| Crystal | Space group | Case | Functional | Result |
|---|---|---|---|---|
| PtCoCa₈ | Fm3̄m | - | LDA | density of electronic states g(E) within roughly 0.4 eV on either side of the Fermi level 0.739 states/eV per atom |
| Au2Ga2Se3S | Cm | - | TASK | conduction-band effective mass 0.59 m0 |
| CdI2-type silicon disulfide | - | (0001) plane strained biaxially by +3% | BEEF-vdW | lowest zone-centre optic mode frequency (negative when imaginary) 221.1 cm^-1 |
| GaPtSrBa | R3m | pressurized to 2 GPa | HSE03 | computed E_gap 0.00 eV |
| CuYOS | P4/nmm | pressurized to 5 GPa | WC | V/N 14.1 Å^3/atom |
| AlPd | R3̄m | - | HSEsol | density of electronic states g(E) within roughly 0.4 eV on either side of the Fermi level 0.258 states/eV per atom |
| SnTaSSe₃ | P3m1 | - | optB88-vdW | density of electronic states g(E) within roughly 0.2 eV on either side of the Fermi level 0.607 states/eV per atom |
| AgAuO₂ | Pmna | - | HSE12s+SOC | V/N 14.7 Å^3/atom |